DFT results

Calculations on antipolar orthorhombic (Pbca) ZrO2 with uncompensated vacancies on 1.56% of the O sites (stress-free, Zr32O63 cell) with r2SCAN+rVV10 yield an average Bader charge of Zr of 2.65 e and an average Bader charge of O of -1.35 e.
With r2SCAN+rVV10, we obtain for polar orthorhombic (Pca21) ZrO2 with uncompensated vacancies on 3.12% of the O sites ((001) film at 0% biaxial strain, Zr32O62 cell) an average Bader charge of Zr of 2.61 e and an average Bader charge of O of -1.35 e.
With r2SCAN+rVV10, we obtain for the ferroelectric orthorhombic phase of HfO2 with 75% Zr on cation sites, the dopants filling neighbouring cation layers perpendicular to [010] one after another (Zr24Hf8O64 cell at its equilibrium lattice parameters) an average Bader charge of Zr of 2.69 e, an average Bader charge of Hf of 2.73 e and an average Bader charge of O of -1.35 e.
With r2SCAN+rVV10, we obtain for ZrO2 in space group Pca2₁ (No. 29) (unstrained) an average Bader charge of Zr of 2.69 e and an average Bader charge of O of -1.35 e.
With r2SCAN+rVV10, we obtain for HfO2 in the polar orthorhombic Pca2_1 structure with Zr replacing 50% of the cations, the dopants filling adjacent (001) cation planes of the polar phase in turn (Hf16Zr16O64 cell at its equilibrium lattice parameters) an average Bader charge of Zr of 2.69 e, an average Bader charge of Hf of 2.73 e and an average Bader charge of O of -1.36 e.
Calculations on polar orthorhombic (Pca21) ZrO2 with S on 6.25% of the anion sites (Zr32O60S4 cell at its equilibrium lattice parameters) with r2SCAN+rVV10 yield an average Bader charge of Zr of 2.65 e, an average Bader charge of O of -1.34 e and an average Bader charge of S of -1.13 e.